formula & case & functional & remark & result \\
\hline
Ir(111) (clean surface) & Si atom (in ClSi; bonded to Cl, and to 3 Ir of the surface) of reacted SiCl2 (split into ClSi (on Ir) and Cl (on Ir)), adsorption density 0.98 nm⁻² & r2SCAN ΔSCF on r2SCAN+rVV10 geometries & not checked against measurements; other products may be lower & Si 2p3/2 chemical shift from silicon bonded to 2 Cl in the free SiCl₂ molecule, vacuum-referenced by adding the adsorbate-free surface's work function -3.86 eV; initial-state Si 2p3/2 binding energy shift (vs. Si bound to 2 Cl in gaseous SiCl₂, work function of the adsorbate-free surface added) -0.06 eV; relaxation contribution to the Si 2p3/2 chemical shift relative to Si bonded to 2 Cl in the free SiCl₂ molecule, after addition of the adsorbate-free substrate's work function -3.80 eV \\
Mo(110) (clean surface) & Si atom (bonded to 4 O, and to Mo of the surface) of intact adsorbed Si(OEt)4, adsorption density 0.89 nm⁻² & PBEsol ΔSCF on r2SCAN+rVV10 geometries & not checked against measurements; partly dissociated, with a bond stretched by over 18% & core-level Si 2p3/2 binding-energy shift (relative to Si bonded to 4 O in gaseous Si(OEt)4, after adding the adsorbate-free surface's work function) -1.13 eV \\